Q: What does rev-vdW-DF2 give for RuCl₂(CO)₃* on RuAl(100) (Al-terminated) with 13.0 H per nm² pre-adsorbed (1.07 nm² cell) (remark: the layer rearranges into a higher form than its reference, and a lower one may exist; it may split as it lands)?
A: The shortest Ru–Al bond length between adsorbate and surface is 2.70 angstrom, the shortest O–Al bond length between adsorbate and surface is 2.08 angstrom, the shortest Cl–Al bond length between adsorbate and surface is 2.32 angstrom, the maximum Ru-C bond length within the adsorbate is 2.03 angstrom, the maximum C-O bond length within the adsorbate is 1.19 angstrom and the maximum Ru-Cl bond length within the adsorbate is 2.55 angstrom.